{"compound": "Al4Se3STe2", "space_group": "Cm", "method": "B1WC", "energy of mixing from Al2Se2Te and Al2S2Te in the I41md structure [meV/atom]": 0.639}
{"compound": "Zn3RhCa2", "space_group": "R-3m", "system": "neutral point defect V_Zn, vs. pure elements, 24 atoms/cell", "method": "PET-OMat-S (machine-learned potential)", "formation energy [eV]": 1.22}
{"compound": "Al3PdCa2", "space_group": "R-3m", "system": "point defect In_Al, 1-in-12 replacement", "method": "LDA", "density of states within about 0.4 eV of the Fermi level [states/eV per atom]": 0.493}
{"compound": "In3Te4", "space_group": "R-3m", "method": "vdW-DF-C09", "density of states within about 0.4 eV of the Fermi level [states/eV per atom]": 0.262}
{"compound": "magnesium telluride (MgTe)", "space_group": "R-3m", "system": "point defect Bi_Te, 1-in-14 replacement", "method": "rVV10", "net spin moment of the cell [μB]": 1, "largest spin moment on one atom [μB]": 0.250}
{"compound": "beta-SrGeP2O8", "method": "HSEsol", "calculated widest gap near the Fermi level [eV]": 6.638, "calculated gap between filled and empty levels [eV]": 6.638}
{"compound": "RuPbTeO6", "space_group": "P312", "method": "PBEsol", "lattice constant a [Å]": 5.263, "lattice constant c [Å]": 5.306, "density [g/cm³]": 6.937, "mean distance to the nearest neighbour [Å]": 2.035, "shortest distance between two atoms [Å]": 1.972}
{"compound": "AuCaSrP", "space_group": "Cm", "method": "PBEsol", "remark": "doubtful", "hole mass (harmonic mean over directions) [m_e]": 1.549}
{"compound": "MgZn2-type Os2Gd", "system": "(10-10) surface plane, 4.6 Å thick film", "method": "PBEsol", "surface energy [J/m2]": 2.23}
{"compound": "ZrHf2S3Se3", "space_group": "P31m", "system": "2D sheet, layer count 3", "method": "HSE06+D3", "cleavage energy [J/m2]": 0.26}
{"compound": "Y3Si2", "space_group": "P4/mbm", "method": "PBEsol", "density of states within about 0.4 eV of the Fermi level [states/eV per atom]": 0.831, "shear modulus (Hill average) [GPa]": 49.87, "Young's modulus (Hill average) [GPa]": 124.1, "elastic constant C11 [GPa]": 167.5, "elastic constant C12 [GPa]": 42.44, "elastic constant C13 [GPa]": 49.84}
{"compound": "TeP2O6Cl2", "space_group": "P-3", "method": "rev-vdW-DF2", "electron effective mass [m_e]": 2.99}